We ran PET-OMAD-S+D3(BJ) (machine-learned potential) on a sheet of SnZnTe2 (P63mc) (1 layer) and found that its formation energy per atom is 0.0 eV per atom. When a two-dimensional crystal of I3Sc (R-3, #148) (1 layer) is calculated with r2SCAN+D3(BJ), the formation energy per atom is -1.7 eV per atom. When BaO6RuSrTi (F-43m, #216) is calculated with GGA-PBEsol, the formation energy per atom is -2.6 eV per atom. When AsHfPZr (R3m, #160) is calculated with PET-OMat-S (machine-learned potential), the formation energy per atom is -1.2 eV per atom. When Ag2CaGa (Pnma, #62) is calculated with GGA-PBEsol, the formation energy per atom is -0.3 eV per atom. We ran GGA-PBEsol on InLaZn2 (Pmma, #51) and found that its formation energy per atom is -0.4 eV per atom. When Al4AsN2P (Cc, #9) is calculated with SevenNet-l3i5 (machine-learned potential), the formation energy per atom is -0.7 eV per atom. We ran SevenNet-l3i5 (machine-learned potential) on As2In5Sb3 (Cm, #8) and found that its formation energy per atom is -0.2 eV per atom. We ran PET-OMat-S (machine-learned potential) on Cu6Ir3NbRu6 (P3m1, #156) and found that its formation energy per atom is 0.1 eV per atom. When Rh2MoWO10 (Pmm2) is calculated with GGA-PBEsol (remark: doubtful), the formation energy per atom is -1.4 eV per atom. When GeMg6Si3 (Amm2, #38) is calculated with PET-OMAD-S (machine-learned potential), the formation energy per atom is -0.1 eV per atom. We ran HSE06 hybrid DFT on GeSnTe2 (R3m, #160) (remark: doubtful: it includes the strain energy of another functional's geometry) and found that its formation energy per atom is -0.1 eV per atom.